First-principles data

MACE-MPA-0 (machine-learned potential) predicts that Ba₃La₆CoRu₂ (space group P3̄1m, trigonal) has a bulk modulus K of 23 GPa.

PET-OMat-S (machine-learned potential) predicts that chromium(II) sulfide (space group P6₃/mmc, hexagonal) (remark: not the ground state) has a bulk modulus K of 68 GPa.

SevenNet-0 (machine-learned potential) gives LiBa₂PtO₆ (space group P4/mmm, tetragonal) a bulk modulus K of 95 GPa.

r2SCAN gives Ta₅CoSi₂ (space group P4̄m2, tetragonal) a bulk modulus K of 213 GPa.

PBEsol predicts that CaLaPt₂Si₄ (space group Amm2, orthorhombic) has a bulk modulus K of 117 GPa.

SevenNet-0 (machine-learned potential) predicts that CuPtF₆ (space group P3̄1c, trigonal) has a bulk modulus K of 36 GPa.

PBEsol predicts that RhPdP (space group P4/nmm, tetragonal) (fixed RhPdAs cell) has a bulk modulus K of 115 GPa.

PET-OMat-S (machine-learned potential) gives Sr3NiSb2O9 (space group P-3m1) a bulk modulus K of 132 GPa.

r2SCAN predicts that Sc₄CoAu₂Ga (space group R3̄m, rhombohedral) has a bulk modulus K of 110 GPa.

PET-MAD-S 1.6+D3(BJ) (machine-learned potential) predicts that KCdInCl₆ (space group P312, trigonal) (fixed RbCdInCl₆ cell) has a bulk modulus K of 14 GPa.

PBEsol gives TaNbInC (space group P-3m1) a bulk modulus K of 180 GPa.